{"compound": "Hf5TiC5", "space_group": "C2/m", "method": "r2SCAN", "cell volume per atom [Å³/atom]": 13.2}
{"compound": "orthorhombic La2Y3Se4", "space_group": "Immm, No. 71", "method": "r2SCAN+rVV10", "cell volume per atom [Å³/atom]": 27.1}
{"compound": "orthorhombic LaRhAl", "space_group": "Pnma, No. 62", "method": "r2SCAN", "cell volume per atom [Å³/atom]": 21.0}
{"compound": "Ca2Cu6As5", "space_group": "I4/mmm", "method": "r2SCAN", "cell volume per atom [Å³/atom]": 17.1}
{"compound": "orthorhombic LaMn2AmO6", "space_group": "Pmc2_1, No. 26", "method": "r2SCAN+U", "cell volume per atom [Å³/atom]": 12.2}
{"compound": "tetragonal NaSr2YF8", "space_group": "I-4m2, No. 119", "method": "r2SCAN", "cell volume per atom [Å³/atom]": 14.7}
{"compound": "monoclinic C13H11NOS", "space_group": "P2_1, No. 4", "method": "r2SCAN+rVV10", "cell volume per atom [Å³/atom]": 9.5}
{"compound": "trigonal CeGdO2S", "space_group": "P3m1, No. 156", "method": "r2SCAN", "cell volume per atom [Å³/atom]": 18.1}
{"compound": "Ca3Zn4Si4", "space_group": "Immm", "method": "r2SCAN", "cell volume per atom [Å³/atom]": 19.5}
{"compound": "orthorhombic Ti2Co2Pt", "space_group": "Cmcm, No. 63", "method": "r2SCAN", "cell volume per atom [Å³/atom]": 13.6}
{"compound": "orthorhombic BaCoSb2", "space_group": "Cmcm, No. 63", "method": "r2SCAN+rVV10", "cell volume per atom [Å³/atom]": 26.0}
{"compound": "orthorhombic CsUTaO6", "space_group": "Imma, No. 74", "method": "r2SCAN", "cell volume per atom [Å³/atom]": 17.5}
{"compound": "monoclinic SrZn2F6", "space_group": "C2/m, No. 12", "method": "r2SCAN", "cell volume per atom [Å³/atom]": 14.6}
{"compound": "monoclinic PtAu3Bi6", "space_group": "P2_1/c, No. 14", "method": "r2SCAN+rVV10", "cell volume per atom [Å³/atom]": 26.0}
{"compound": "tetragonal Ra3U2N6", "space_group": "I4/mmm, No. 139", "method": "r2SCAN", "cell volume per atom [Å³/atom]": 20.0}
{"compound": "rhombohedral NiGa2O4", "space_group": "R3m, No. 160", "method": "r2SCAN+U", "cell volume per atom [Å³/atom]": 10.2}